Simulation summary

[harmonic transition-state theory on RPBE//rev-vdW-DF2] reaction Cu(hfac)2* → Cu(CF3C(O)CC(CF3)O)(hfac)* + H* on Al-terminated θ-CuAl2(001) precovered with 1.1 hfac per nm², 1.83 nm² cell, hfac: hexafluoroacetylacetonate (remark: the surface itself rearranges; the layer rearranges into a higher form than its reference, and a lower one may exist; may be too fast, as any rise to the separated fragments isn't counted): log₁₀ of the forward rate constant kf (s⁻¹) at 200 °C = -10.0, log₁₀ of the forward rate constant kf (s⁻¹) at 300 °C = -5.8, log₁₀ of the forward rate constant kf (s⁻¹) at 400 °C = -2.9, log10 of the reactive sticking coefficient at 300 °C, neglecting site blocking by the layer = -12.0
[rev-vdW-DF2//r²SCAN+rVV10] Si0.5Ge0.5(100)-2×1 surface with one hydrogen atom bonded to each end of every dimer, BCl3 adsorbed, 1.22 nm² periodic slab model (remark: not checked against measurements; one random arrangement of the alloy): energy of molecular adsorption, with negative values meaning bound = -0.27 eV
[r²SCAN+rVV10] short-circuited W(110)/Hf0.5Zr0.5O2(001)/W(110) capacitor with a polar Pca2_1 film, 8 cation planes thick, ordered alloy, bcc W strained to fit the film, abrupt single-domain model, polarization counted from cubic fluorite, with Nb in place of all the outermost cations and 1/2 O added for each outermost cation at its top interface, polarized toward the top interface (remark: not checked against measurements): through-thickness electric field in the film (positive along P, negative against it) = -0.2 MV/cm
[r²SCAN] Ti-alloyed polar Pca2₁ Hf0.5Zr0.5O2 with Ti on 12.5% of cation sites, zero stress, single Hf14Zr14Ti4O64 SQS, single domain, axis 1 ∥ long axis, axis 3 ∥ P (fluorite reference) (remark: not checked against measurements; uncertain, as one strain is very soft): d31 = -16.1 pm/V, d32 = -2.8 pm/V, d15 = -9.4 pm/V, d24 = 7.3 pm/V
[HSE06 (partly with r²SCAN force constants) + T-matrix and Boltzmann transport] gallium monoarsenide (GaAs), phosphorus at the gallium position (P_{Ga}), neutral charge state, defect density 1×10²⁰ cm⁻³ (remark: the same calculation in r2SCAN missed its lab check; from a small supercell, whose images affect the defect strongly; the force constants are rough): κL at 200 K = 20.9 W m⁻¹ K⁻¹, κL at 400 K = 13.4 W m⁻¹ K⁻¹, κL at 600 K = 9.89 W m⁻¹ K⁻¹
[HSE06 on r²SCAN+rVV10 geometries] unsupported (100) nanosheet comprising 6 cationic layers of orthorhombic Pca21-HfO2, polar axis ∥ c, uncapped, with in-plane lattice relaxation, areas quoted as cut (remark: not checked against measurements; the film left that phase as it relaxed, and what it became depends on the search; the k-mesh can miss a band edge): ionization energy averaged over both surfaces = 9.26 eV, electron affinity χ (two-surface average) = 3.41 eV, calculated VBM–CBM gap (counting any surface states) = 5.8 eV
[LAK + Boltzmann transport with a constant mean free path] bcc elemental potassium, at the r2SCAN equilibrium geometry (remark: the same calculation in r2SCAN missed its lab check): apparent Hall density at T = 295 K based on the magnitude of the average RH = 1.31 ×10²² cm⁻³, Hall mobility at 295 K divided by the mean free path in nm = 2.09 cm²/(V s)
[B2GP-PLYP-D3(BJ)//ωB97X-D3(BJ)] gaseous [AlI3]2, name: aluminium triiodide dimer: IE_v = 9.03 eV